1. Cd2 O1 Te1 [P4̄m2]: LAK density of states within about 0.4 eV of the Fermi energy 0.211 states/eV per atom
2. HfTi₄VN₆ (hafnium titanium vanadium nitride) [P4/mmm]: HSE06 density of states within about 0.4 eV of the Fermi energy 0.385 states/eV per atom
3. Mg₂CdSc₆Ga₃ intermetallic [Cmmm]: r²SCAN+SOC density of states within about 0.4 eV of the Fermi energy 0.656 states/eV per atom
4. Co2Ir2Ni [Cm]: TM density of states within about 0.4 eV of the Fermi energy 1.315 states/eV per atom, spin polarization near the Fermi level -12.77 %, maximum local spin moment 1.582 μB